Simulation summary

bare Cu(111), tetrakis(dimethylamido)hafnium adsorbed on a full inhibitor layer of 2,2,6,6-tetramethyl-3,5-heptanedione (enol) (bound by Hthd → C11H19O2* + ½ H2; 1.3 per nm²), less one molecule per cell,, 1.48 nm² cell | r2SCAN+rVV10 | closest approach of the molecule's N to any surface Cu atom: 2.11 Å | closest approach of the molecule's Hf to any surface Cu atom: 2.81 Å | vertical distance of the precursor's Hf above the undisturbed layer's highest heavy atom: -2.5 Å | net Bader charge of the adsorbed molecule: 0.07 e